Simulation summary

Calculations on hexagonal Ga1 Pd1 U1 (11-21) (space group P-62m, no. 189) (outermost layer PdGa, subsurface U and, on the other side, outermost layer 2 Pd, subsurface 2 U) with r2SCAN meta-GGA yield an average surface energy of the two slab faces of 1.24 J/m² and an average of the principal surface stresses (mean of both faces, tension positive) of 1.1 N/m.